The (001) surface of BaZnCl4 (space group Pbcn, #60) (3.4-Å-thick slab) was studied in HSE12, where its calculated lowest direct band-gap energy E_dir equals 6.268 eV.
The (11-20) surface of CdHg3ZnTe5 (space group R3m, #160) (4.5-Å-thick slab) was studied in HSE06 hybrid DFT, where its calculated lowest direct band-gap energy E_dir equals 2.264 eV.